compound, symmetry, case, method, remark, result
the gas-phase dissociative electron attachment e⁻ + CHFCl2 → CHFCl⁻ + Cl, -, -, B2GP-PLYP-D3(BJ)//ωB97X-D3(BJ), not checked against measurements, thermodynamic energy threshold E_thr at 0 K 2.27 eV
zircon-type hafnium silicate, -, "O vacancy (VO), spin-polarized, total moment 0 μB at charge state -2 and 1 μB at charge state -3", DD-r2SCAN + one-dimensional multiphonon theory with HSE06 coupling, "the spin is unsure; a lower electronic state was found; the repulsion is overstated; such values missed their lab check badly, and real capture can be far faster", "direct multiphonon electron capture cross-section at 300 K, charge state -2 7.2e-23 cm²"
β-Si3N4(0001) with 6.0 NH2 and 6.0 NH per nm², -, "band of the rock of CH3 bonded to N (the 3rd highest in wavenumber of 3 such; 4 modes per cell) at the reacting site after the step N-H* + SiMe2(NMe2)2 → N-SiMe(NMe2)2* + CH4, 1.5 nm² cell", PBEsol, such values missed their lab check in r2SCAN+rVV10; the product may have lower forms, ω_harm (intensity-weighted mean) 1049 1/cm
In-Ga-O in the amorphous phase (In:Ga at. ratio 2:1), -, "O atom (bonded to 1 In and 2 Ga at 1.87 to 2.24 Å), sample 1, generated by quenching, no defect introduced", LAK on r2SCAN geometries, such values missed their lab check; a learned potential made the glass, ¹⁷O quadrupole coupling constant (C_Q) 2.45 MHz
bare NiAl(110), -, "S atom (bonded to 2 H, and to Ni of the surface) of intact adsorbed H2S, coverage 1.08 per nm²", RPBE ΔSCF on r2SCAN+rVV10 geometries, not checked against measurements, "S 2p3/2 binding energy shift relative to S bonded to 2 H in gas-phase H2S, with the work function of the adsorbate-free surface added -1.63 eV"
hexagonal Ni2CaSi, P63/mmc, -, RPBE, not checked against measurements, "S_F, summed over both spins 30.1 Å⁻²; mean Fermi velocity v_F 5.90 ×10⁵ m/s; density of states at the Fermi level 0.604 states/(eV atom)"
"aqueous Si(OH)3-OSi(OH)3 + NH3 reaction (Si–O cleavage, SiO2 cluster model)", -, "associative pathway, 3 additional explicit waters, etchant concentration 1 mol/L", ωB97M-V/C-PCM//B3LYP-D4, this method missed its lab check, "ΔG_RC relative to isolated reactants (T = 25 °C) 11.8 kJ mol⁻¹; relative Gibbs energy of TS1 (Si-N formation, 25 °C, separated reactants taken as zero) 39.8 kJ mol⁻¹; Gibbs free energy of the intermediate (adduct) relative to the separated reactants at 25 °C 29.9 kJ mol⁻¹; ΔG_TS2 relative to the free reactants (Si-O breaking, T = 25 °C) 100.1 kJ mol⁻¹; ΔG(separated reactants → product complex) at 25 °C 50.2 kJ mol⁻¹"
clean amorphous InGaZnO4 surface, -, "surface Zn atom (bonded to 4 O; 1.8 Å below the adsorbate-free surface's top heavy atom) beside reacted GaEt3 (split into C4H10Ga (on O) and C2H5 (on Ga)), at a coverage of 0.86/nm²", r2SCAN ΔSCF on r2SCAN+rVV10 geometries, "its lab check passed, but had no case like this; one small patch, and a learned potential made the glass; its calibration, in a metal, may not carry over; other products may be lower", Zn 2p3/2 XPS peak position on a binding-energy scale zeroed at the adsorbate-free surface's vacuum level and calibrated with one measured line 1027.51 eV
the reaction (CH3)3CNH* + O* → (CH3)3CN* + OH* on Mo(110), -, -, harmonic transition-state theory on r2SCAN+rVV10//rev-vdW-DF2, the same calculation in rev-vdW-DF2 missed its lab check on barriers, "common logarithm of the rate constant of the forward reaction in s⁻¹ per site, at 200 °C and unit coverages 4.3; common logarithm of the rate constant of the forward reaction in s⁻¹ per site, at 300 °C and unit coverages 5.9; common logarithm of the rate constant of the forward reaction in s⁻¹ per site, at 400 °C and unit coverages 7.0; log10 of the reverse rate coefficient in s⁻¹ per surface site at 300 °C, for unit coverages of the reacting species 4.9"
monoclinic gallium(III) oxide, -, "As dopant on an O site (AsO), at the O site with 3 Ga neighbors (average distance 1.91 Å), spin moment 1 μB in the 0 charge state and 0 μB in the -1 charge state", DD-r2SCAN, one charge is never the lowest (negative U); such values missed their lab check, emission bandwidth at 0 K for electron capture by a center of charge 0 0.49 eV
CH3OH on Ir(111), -, -, optB88-vdW//rev-vdW-DF2, the same calculation in rev-vdW-DF2 missed its lab check, "adsorption energy E_ads (negative = bound) -0.73 eV; formation energy referenced to gas-phase CH4, H2O and H2 0.43 eV"
CH3CH2OH* → CH3CH2O* + H* on Rh(111), -, -, harmonic transition-state theory on optB88-vdW//rev-vdW-DF2, the same calculation in rev-vdW-DF2 missed its lab check on barriers, "log10 k_fwd (s⁻¹) at 200 °C 6.0; log10 k_fwd (s⁻¹) at 300 °C 7.2; log10 k_fwd (s⁻¹) at 400 °C 8.0; log10 of the reverse rate coefficient in s⁻¹ per surface site at 300 °C, for unit coverages of the reacting species 5.0; base-10 logarithm of the reactive sticking coefficient at 300 °C -2.4"
the gas-phase dissociative electron attachment e⁻ + TiCpH3 → TiCpH2 + H⁻, -, -, ωB97M-V//ωB97X-D3(BJ), not checked against measurements, thermodynamic energy threshold E_thr at 0 K 1.52 eV
Ga-Zn-O in the amorphous phase (Ga:Zn at. ratio 2:1), -, "O atom (bonded to 2 Ga and 2 Zn at 1.89 to 2.15 Å), sample 2, generated by quenching, no defect introduced", HSE06 on r2SCAN geometries, such values missed their lab check; a learned potential made the glass, ¹⁷O quadrupole coupling constant (C_Q) -3.19 MHz
"amorphous mixed oxide of indium, gallium and zinc in the atomic proportions 4:1:1", -, "O atom (bonded to 3 In; 2.68 Å from the defect) at an O vacancy (charge 0; the missing O was bonded to 3 In; nearest metals In at 1.5 Å, In at 1.9 Å, In at 2.9 Å, In at 3.5 Å and In at 3.7 Å)", LAK on r2SCAN geometries, such values missed their lab check; a learned potential made the glass; the structure isn't a minimum in HSE06, ¹⁷O quadrupole coupling constant (C_Q) 4.15 MHz
"4H-SiC(0001), with one H on each top Si atom", -, "O atom (in ClMoO2; bonded to Mo; one of 2 alike) of the adsorbed product of the step Si-H* + MoO2Cl2 → Si-MoO2Cl* + HCl, coverage 1.02 per nm²", r2SCAN ΔSCF on r2SCAN+rVV10 geometries, "its lab check passed, but had no case like this; the product may have lower forms; less sure, as electrons probably drifted into a level that the hole pulls down", O 1s XPS peak position on a binding-energy scale zeroed at the adsorbate-free surface's vacuum level and calibrated with one measured line 536.26 eV
Ru interstitial in a-TiN, -, "inserted into the largest voids, then relaxed, average over sites", r2SCAN, not checked against measurements; a learned potential made the glass; the glass settled further at some sites, dissolution energy relative to bulk Ru 0.99 eV
gaseous Ge(CF3)4, -, -, PBE0-D3(BJ), -, dipole moment 0.00 D; energy of the highest-lying occupied molecular orbital -10.18 eV; calculated ε_LUMO − ε_HOMO 9.69 eV; E_ZPE 148.4 kJ mol⁻¹; S°(298 K) 560 J/(mol K); harmonic vibrational frequency of the most intense IR band 1193 1/cm
amorphous HfO2 with 6.7 OH per nm², -, "surface O atom (bonded to 2 H and Hf; donating 2 H bonds to O; 1.2 Å below the adsorbate-free surface's top heavy atom) beside reacted CF3COOH (split into C2F3O2 (on Hf) and H (on O)), coverage 0.84 per nm²", HSE06 ΔSCF on r2SCAN+rVV10 geometries, "its lab check passed, but had no case like this; one small patch, and a learned potential made the glass; other products may be lower", O 1s XPS peak position on a binding-energy scale zeroed at the adsorbate-free surface's vacuum level and calibrated with one measured line 538.33 eV; ΔBE(O 1s) vs. the substrate peak 3.98 eV
gas-phase ligand-exchange reaction WCl5 + SiH(CH3)3 → WHCl4 + SiCl(CH3)3, -, -, CCSD(T)//ωB97X-D3(BJ), not checked against measurements; strong spin-orbit coupling is left out, ΔH_rxn at 298 K -29.1 kJ mol⁻¹
an isolated pair of neutral Na and Ar atoms, -, "lowest electronic state found, positive if the Ar end is positive", scalar-relativistic r2SCAN, -, net electric dipole at a pair distance of 2.6 Å 2.29 D; net electric dipole at a pair distance of 2.8 Å 1.95 D; net electric dipole at a pair distance of 3 Å 1.59 D; net electric dipole at a pair distance of 3.25 Å 1.18 D
SiH2F* → SiHF* + H* on the Si-terminated Mo5Si3(110) surface, -, -, rev-vdW-DF2, "this method missed its lab check; the barrier may be too low, as DFT didn't follow the whole path", "intrinsic activation energy of the surface step, from the adsorbed reactant 0.65 eV"
"Si(100)-(2×1), with one H on each dimer atom", -, "surface Si atom (bonded to 3 Si, and to C of the adsorbate; level with the adsorbate-free surface's top heavy atom) beside reacted CH2 (turned into CH3 (with H from the slab, on Si)), coverage 0.85 per nm²", PBEsol ΔSCF on r2SCAN+rVV10 geometries, other products may be lower, Si 2p3/2 XPS peak position on a binding-energy scale zeroed at the adsorbate-free surface's vacuum level and calibrated with one measured line 104.25 eV; ΔBE(Si 2p3/2) vs. the substrate peak 0.26 eV
V_O defect in the vicinity of the interface between Al2O3 and the In-terminated (001) surface of InP, -, "0.1 Å into the amorphous Al2O3 from interface 1, the upper cation-terminated (001) face of InP against Al2O3, total charge +1, reaction: H in the O vacancy → the vacancy + H on a nearby anion", r2SCAN, one path at one site in one model; the products have a lower arrangement; only H's modes are counted; not checked against measurements, "forward-barrier shift from zero-point motion with hydrogen -0.082 eV; ZPE correction to the forward barrier (D) -0.058 eV; zero-point vibrational energy correction to the reverse activation barrier, ordinary hydrogen (¹H) -0.187 eV; zero-point energy correction to the reverse barrier for deuterium -0.133 eV; ZPE correction to the reaction energy (H) 0.105 eV; reaction ZPE change, products minus reactants, with D 0.075 eV"